1. monoclinic Co3 Ti1 Zr3 (space group C2/m, monoclinic): r²SCAN (remark: metallic, and in good metals electrons carry most of the heat) bulk-to-shear modulus ratio 3.33, longitudinal wave velocity 5.06 km/s, speed of sound (transverse waves) 2.34 km/s, mean sound velocity v_m 2.64 km/s, Debye temperature 309 K, κ_min 0.84 W/m-K
2. trigonal B2 Bi1 H1 O5 (space group P3_1, trigonal): r²SCAN bulk-to-shear modulus ratio 1.95, longitudinal wave velocity 5.30 km/s, speed of sound (transverse waves) 2.93 km/s, mean sound velocity v_m 3.26 km/s, Debye temperature 457 K, κ_min 1.4 W/m-K
3. orthorhombic C1 Ge1 Mn2 Sc1 (space group Cmcm, orthorhombic): r²SCAN (remark: metallic, and in good metals electrons carry most of the heat) bulk-to-shear modulus ratio 1.78, longitudinal wave velocity 5.70 km/s, speed of sound (transverse waves) 3.23 km/s, mean sound velocity v_m 3.59 km/s, Debye temperature 446 K, κ_min 1.2 W/m-K
4. double perovskite BaNdMn2O6: r2SCAN+U (remark: metallic, and in good metals electrons carry most of the heat) bulk-to-shear modulus ratio 1.67, longitudinal wave velocity 6.82 km/s, speed of sound (transverse waves) 3.93 km/s, mean sound velocity v_m 4.37 km/s, Debye temperature 571 K, κ_min 1.6 W/m-K
5. Sc2Pd2Sn (space group P4/mbm): r²SCAN (remark: metallic, and in good metals electrons carry most of the heat) bulk-to-shear modulus ratio 3.11, longitudinal wave velocity 4.66 km/s, speed of sound (transverse waves) 2.21 km/s, mean sound velocity v_m 2.49 km/s, Debye temperature 278 K, κ_min 0.71 W/m-K
6. hexagonal As1 C2 In1 Ta4 (space group P-6m2, hexagonal): r²SCAN (remark: metallic, and in good metals electrons carry most of the heat) bulk-to-shear modulus ratio 1.86, longitudinal wave velocity 5.11 km/s, speed of sound (transverse waves) 2.86 km/s, mean sound velocity v_m 3.18 km/s, Debye temperature 385 K, κ_min 0.99 W/m-K
7. cubic Al1 Au1 Cu1 Sc1 (space group F-43m, cubic): r²SCAN (remark: metallic, and in good metals electrons carry most of the heat) bulk-to-shear modulus ratio 3.64, longitudinal wave velocity 4.47 km/s, speed of sound (transverse waves) 2.01 km/s, mean sound velocity v_m 2.26 km/s, Debye temperature 267 K, κ_min 0.74 W/m-K
8. Ta2Co12P7 (space group P-6): r²SCAN (remark: metallic, and in good metals electrons carry most of the heat) bulk-to-shear modulus ratio 2.20, longitudinal wave velocity 6.59 km/s, speed of sound (transverse waves) 3.51 km/s, mean sound velocity v_m 3.92 km/s, Debye temperature 522 K, κ_min 1.5 W/m-K
9. 6H-perovskite Ba3InRu2O9: r²SCAN bulk-to-shear modulus ratio 2.25, longitudinal wave velocity 5.58 km/s, speed of sound (transverse waves) 2.95 km/s, mean sound velocity v_m 3.30 km/s, Debye temperature 406 K, κ_min 1.1 W/m-K
10. orthorhombic Bi1 Fe1 O4 (space group Cmmm, orthorhombic): r2SCAN+U bulk-to-shear modulus ratio 2.17, longitudinal wave velocity 6.16 km/s, speed of sound (transverse waves) 3.29 km/s, mean sound velocity v_m 3.67 km/s, Debye temperature 476 K, κ_min 1.3 W/m-K
11. orthorhombic Ga3 Ge2 Pt1 Sc1 Y2 (space group Amm2, orthorhombic): r²SCAN (remark: metallic, and in good metals electrons carry most of the heat) bulk-to-shear modulus ratio 2.44, longitudinal wave velocity 4.40 km/s, speed of sound (transverse waves) 2.27 km/s, mean sound velocity v_m 2.54 km/s, Debye temperature 283 K, κ_min 0.70 W/m-K
12. orthorhombic potassium tetrathiomolybdate (K2MoS4) (space group Pnma, orthorhombic): r2SCAN+rVV10 bulk-to-shear modulus ratio 1.93, longitudinal wave velocity 3.62 km/s, speed of sound (transverse waves) 2.00 km/s, mean sound velocity v_m 2.23 km/s, Debye temperature 220 K, κ_min 0.47 W/m-K